TiWRe2 in R-3m was studied in r²SCAN, where its density equals 16.55 g/cm³, its energy above competing phases equals 35 meV/atom, its cohesive energy equals 7.22 eV/atom and its states at Fermi level equals 0.29 per eV per atom.
beta-VO(PO4) in #62 (element: O, hole: whole) was studied in r²SCAN, with a whole hole, where its first inflection of the O K edge with a whole hole equals 530.3 eV, its first peak of the O K edge with a whole hole equals 530.7 eV, its cross-section at the first peak of the O K edge with a whole hole equals 0.705 Mb and its tallest peak of the O K edge with a whole hole equals 537.8 eV.
Within PBEsol, with the gap widened to HSE06's, Ca4SbBr5 in #65 (carriers: holes) is found to have an electronic permittivity with the gap widened to HSE06's of 4.0 and a static permittivity with the gap widened to HSE06's of 10.5.
Within r²SCAN, a (110)-oriented surface of LiNiAl2 in #225 (non-spin-polarized) is found to have a surface energy of 1.34 J/m2.
Hf2MoO6 in #2 was studied in r²SCAN+U (remark: without scattering by spins), where its lattice thermal conductivity along a at 300 K by the Boltzmann equation in r2SCAN+U equals 25.14 W/(m K), its lattice thermal conductivity along b at 300 K by the Boltzmann equation in r2SCAN+U equals 15.60 W/(m K), its lattice thermal conductivity along c at 300 K by the Boltzmann equation in r2SCAN+U equals 18.23 W/(m K), its lattice thermal conductivity in its best direction at 300 K by the Boltzmann equation in r2SCAN+U equals 25.15 W/(m K) and its mean lattice thermal conductivity with one isotope of each element at 300 K by the Boltzmann equation in r2SCAN+U equals 19.62 W/(m K).
Zn3TiVN5 in #4 was studied in r²SCAN, where its volume equals 11.7 Å³/atom.
Within HSE, BiCd2BF4 in #5 is found to have a volume of 25.6 Å³/atom.
SrLaMoTcO6 in #7 was studied in r²SCAN+U, where its net magnetic moment equals 0.00 μB/atom.